When Zn3Sr3SiGe2 (R32) is calculated with DFT-r2SCAN, the atomic volume is 24.4 Å³/atom.